First-principles data

Crystal  Case  Theory  Remark  Estimated outward kinetic energy of the ejected Ru atom after a recoil of 11.2 eV [eV]  Estimated outward kinetic energy of the ejected Ru atom after a recoil of 11.82 eV [eV]  Estimated outward kinetic energy of the ejected Ru atom after a recoil of 12.78 eV [eV]
initially bare Ru(0001), then modified (added O: 7.9 per nm²)  recoil ejection of Ru from the surface, kick along the outward normal to the Ru atom, which has 9 Ru-Ru and 2 Ru-O bonds to the surface and lies 1.16 Å below the highest atom, 0.76 nm² cell at 0 K  r2SCAN molecular dynamics  not checked against measurements  0.01  0.55  1.66